Calculated properties

Within r2SCAN with semicore states, an In atom (bonded to 6 O at 2.07 to 2.48 Å) in low-density non-crystalline InGaZnO4 (mass density 5.53 g/cm³) (quenched structure 8, no defects) (remark: such values missed their lab check, which had only other elements; a learned potential made the glass) is found to have a quadrupole coupling C_Q of ¹¹⁵In of -340 MHz.